Task: estimate the r2SCAN+D3(BJ) result for Ba1 Bi1 F1 Mg1 (P4/nmm) (biaxially strained by +1% in the (001) plane).
Answer: static dielectric constant 15.3